{"compound": "α-cristobalite SiO2(101) with 4.9 single silanols per nm²", "system": "reaction O-AlMe2* + H2O2 → O-AlMe(OOH)* + CH4 (co-reactant's ligand exchange; following O-H* + AlMe3 → O-AlMe2* + CH4; the grafted Al is bonded to one O and one OH of the surface), 1.63 nm² cell", "method": "transition-state theory on rev-vdW-DF2//r2SCAN+rVV10", "remark": "r2SCAN+rVV10 missed its lab check on barriers", "lg(r/s⁻¹) per vacant site for reaction from the gas phase at 100 °C and 1 Torr": 4.2, "lg(r/s⁻¹) per vacant site for reaction from the gas phase at 200 °C and 1 Torr": 3.7, "lg(r/s⁻¹) per vacant site for reaction from the gas phase at 300 °C and 1 Torr": 3.3, "lg(r/s⁻¹) per vacant site for reaction from the gas phase at 400 °C and 1 Torr": 3.1, "log10 of the rate constant (s⁻¹) for reaction from the adsorbed state at 100 °C": 4.8, "log10 of the rate constant (s⁻¹) for reaction from the adsorbed state at 200 °C": 6.4}